Calculated properties

We ran r2SCAN on HSE06 geometries on a Si vacancy complexed with Cl on the C site in 4H-SiC (P6_3mc) (4H polytype, charge state +1, S = 1, at the hexagonal Si and quasi-cubic C sites, approximately Cs symmetry) (remark: such values missed their lab check; not corrected for spin contamination) and found that its spin-spin contribution to the zero-field splitting D is 1942 MHz and its absolute value of the rhombic ZFS parameter E (spin-spin part) is 358 MHz.